Simulation summary

| compound | symmetry | case | theory | remark | result |
|---|---|---|---|---|---|
| rhombohedral ordered CdS0.8Se0.2(11-20) surface | R-3m | 5.8 Å film | r2SCAN+D4 | - | density of states within about 0.2 eV of the Fermi energy 0.237 states/eV per atom |
| tetragonal TiAuAl | I4mm | - | r2SCAN meta-GGA | - | density of states within about 0.2 eV of the Fermi energy 0.498 states/eV per atom; mean carrier speed at the Fermi energy 4.387 10⁵ m/s |
| tetragonal ScAlGe(001) surface | I4/mmm | 13.7 Å film | r2SCAN meta-GGA | - | density of states within about 0.2 eV of the Fermi energy 0.425 states/eV per atom |
| tetragonal IrCo2Al(110) surface | P4/mmm | 5.5 Å film | r2SCAN+rVV10 | doubtful | density of states within about 0.2 eV of the Fermi energy 0.570 states/eV per atom; DOS spin polarization near E_F -26.05 % |
| rhombohedral Ag4Cu3Al(11-20) surface | R3m | 5.6 Å film | DFT (PBEsol) | doubtful: the k-mesh, or the interpolation on it, may be too coarse | density of states within about 0.2 eV of the Fermi energy 0.311 states/eV per atom |
| hexagonal MgIn2P2(10-10) surface | P63/mmc | 10.2 Å film | HSE06 hybrid DFT | - | density of states within about 0.2 eV of the Fermi energy 0.502 states/eV per atom |
| tetragonal YGeS(100) surface | P4/nmm | 11.2 Å film | HISS+SOC | - | density of states within about 0.2 eV of the Fermi energy 0.230 states/eV per atom |
| Ta5Cu4Ge4 | I4/m | (101) surface, 3.4 Å film | DFT (PBEsol) | - | density of states within about 0.2 eV of the Fermi energy 0.808 states/eV per atom |
| cubic RuRhAl2(110) surface | Fm-3m | 8.4 Å film | DFT-LDA | - | density of states within about 0.2 eV of the Fermi energy 0.565 states/eV per atom |
| tetragonal Hf5Ru4Zn | P4/mmm | - | HSE06 hybrid DFT | - | density of states within about 0.2 eV of the Fermi energy 0.122 states/eV per atom |
| SrLa4Se5 | I4/mmm | (110) surface, 12.1 Å film | r2SCAN+rVV10+SOC | - | density of states within about 0.2 eV of the Fermi energy 0.548 states/eV per atom |
| tetragonal ZrTaC2(101) surface | P4/nmm | 9.1 Å film | DFT-LDA | - | density of states within about 0.2 eV of the Fermi energy 0.255 states/eV per atom |
| Pt2Ni5 | C2/m | (100) surface, 4.0 Å film | DFT (PBEsol) | - | density of states within about 0.2 eV of the Fermi energy 1.835 states/eV per atom; DOS spin polarization near E_F -77.40 %; largest local magnetic moment (spin contribution) 0.871 μB |
| tetragonal Pd2AuCu3(110) surface | P4/mmm | 6.4 Å film | HSE06 hybrid DFT | - | density of states within about 0.2 eV of the Fermi energy 0.207 states/eV per atom |
| NiAuSn4 | P4/mmm | (101) surface, 7.4 Å film | BEEF-vdW | - | density of states within about 0.2 eV of the Fermi energy 0.421 states/eV per atom |
| tetragonal MgHf2Ni2(100) surface | P4/mbm | 3.6 Å film | vdW-DF-cx | - | density of states within about 0.2 eV of the Fermi energy 0.897 states/eV per atom |